First-principles data

With PBEsol+D3, we obtain for Cl4 Mg1 Zn1 [P2/m] (remark: doubtful) a hole conductivity effective mass (directional harmonic mean) of 1.112 m₀. With GGA-PBEsol, we obtain for Al2 La1 Lu1 O6 [R32] (+2% uniaxial strain along [0001], other dimensions held) (remark: doubtful) a hole conductivity effective mass (directional harmonic mean) of 1.701 m₀. Calculations on Al1 Ga1 Sb2 [Pm] (-1.6% uniaxial strain along [010]) with GGA-PBEsol yield a hole conductivity effective mass (directional harmonic mean) of 0.082 m₀, an energy difference ΔE with respect to the unstrained lattice of 1.966 meV/atom and a uniaxial stress σ (positive in tension) of -1.335 GPa. With GGA-PBEsol, we obtain for Hf1 O8 Sn3 [P2/m] (+2.4% biaxial strain in the (001) plane, other dimensions held) a hole conductivity effective mass (directional harmonic mean) of 1.623 m₀, an energy difference ΔE with respect to the unstrained lattice of 19.01 meV/atom and a ⟨σ_∥⟩ (tension positive) of 10.25 GPa. Calculations on Mg1 O2 Zn1 [R-3m] (+2% biaxial strain in the (0001) plane) with GGA-PBE yield a hole conductivity effective mass (directional harmonic mean) of 1.214 m₀, an energy difference ΔE with respect to the unstrained lattice of 7.692 meV/atom and a ⟨σ_∥⟩ (tension positive) of 6.279 GPa. Calculations on CdI2-type MgCl2 (+1% biaxial strain in the (0001) plane) with GGA-PBEsol yield a hole conductivity effective mass (directional harmonic mean) of 1.269 m₀. With PBEsol+U, we obtain for Ag1 Cr1 S1 Se1 [R3m] a hole conductivity effective mass (directional harmonic mean) of 0.457 m₀ and a maximum local spin moment of 3.173 μ_B. Calculations on KAlMo2O8 [P-3m1] (+2.4% biaxial strain in the (0001) plane) with DFT-LDA (remark: doubtful) yield a hole conductivity effective mass (directional harmonic mean) of 2.916 m₀.